crystal; space group; case; method; remark; result; lab value
(11-20)-oriented AlB2-type ScZn2 surface; -; thickness t = 8.6 Å; r2SCAN+rVV10; -; density of electronic states g(E) within roughly 0.2 eV on either side of the Fermi level 1.008 states/eV per atom; -
(001)-oriented KGaH2 surface; No. 63; thickness t = 13.5 Å; hybrid DFT (HSE06); -; E_vac − E_VBM 2.84 eV; -
(100)-oriented CsHO surface; No. 62; thickness t = 11.0 Å; DFT (LDA); -; computed energy gap 2.74 eV; -
(110)-oriented Hf2NbGa surface; No. 123; thickness t = 7.3 Å; hybrid DFT (HSE06); -; computed energy gap 0.00 eV; -
(001)-oriented Ga4SiO8 surface; No. 12; thickness t = 7.5 Å; HISS; doubtful: it includes the strain energy of another functional's geometry; E_surf 1.47 J/m²; -
V3Mo2Ru; Cmmm; (010) surface, 6.4 Å film; hybrid DFT (HSE06); -; density of electronic states g(E) within roughly 0.2 eV on either side of the Fermi level 0.655 states/eV per atom; -
CsKC2; Pnma; (010) surface, 5.9 Å film; HISS; doubtful: it includes the strain energy of another functional's geometry; E_surf 0.22 J/m²; -
Ca5LaN4; No. 12; -; OFR2; -; density of electronic states g(E) within roughly 0.2 eV on either side of the Fermi level 0.245 states/eV per atom; -
Ca2Pd9Sb4; P-3m1; Y substituting for Ca, 25% Y; r2SCAN+SOC; -; density of electronic states g(E) within roughly 0.4 eV on either side of the Fermi level 0.473 states/eV per atom; -
ordered SnS1.25Te0.75; No. 6; neutral Sn vacancy (VSn) (site 2 of 4), 24-atom cell, μ_i = μ_i(pure element); DFT (LDA); doubtful: it includes the strain energy of another functional's geometry; E_form 1.93 eV; -
MnRhCoZn; F-43m; -; hybrid DFT (HSE06); doubtful: it includes the strain energy of another functional's geometry; E_f -0.23 eV per atom; -
Ga6Al2P3As5; Pm; neutral P-on-As antisite (site 2 of 5), 32-atom cell, from the pure elements; hybrid DFT (HSE06); doubtful: it includes the strain energy of another functional's geometry; E_form -0.10 eV; -
CaF2; No. 189; neutral H interstitial (H_{i}), 27-atom cell, F-rich growth conditions; hybrid DFT (HSE06); doubtful: it includes the strain energy of another functional's geometry; E_form 3.27 eV; -
Ga2Al2P3As; No. 5; neutral P antisite on the As site (PAs), simulation box of 32 atoms; DFT (PBEsol); -; "average outward displacement of the defect's nearest neighbors -0.058 Å; greatest distance moved by any host atom 0.061 Å"; -
monoclinic Ag2CO3; -; Ge replacing C (GeC), 1 in every 6 substituted; DD-r2SCANH; -; "computed width of the largest electronic gap close to E_F 2.257 eV; computed energy of the lowest unoccupied state relative to the highest occupied state 2.257 eV"; undoped Ag2CO3 (monoclinic, P21/m): band gap = 2.5 eV
BaMgCdPAs; No. 36; -; DFT (r2SCAN); -; V/N 25.4 Å³/atom; -